Simulation summary

ZrNbAl6 [P4/mmm] by r²SCAN -> shear elastic modulus 105 GPa, elastic modulus 245 GPa
YSrF5 [C2/c, No. 15] by r2SCAN+rVV10 -> calculated density 4.81 g/cc, energy relative to competing phases 19 meV per atom, cohesive energy E_c 5.94 eV/atom